Calculations on the reaction O-H* + Mo(C6H6)2 → O-Mo(C6H6)(C6H6·H)* on W native oxide, modeled as a-WO3 with 4.1 OH/nm² (cell footprint 1.46 nm²) with r2SCAN+rVV10 (remark: not checked against measurements; a structure isn't fully relaxed; one patch of a glass that a learned potential made) yield a reaction energy (from the separated reactants to the adsorbed products) of -1.10 eV.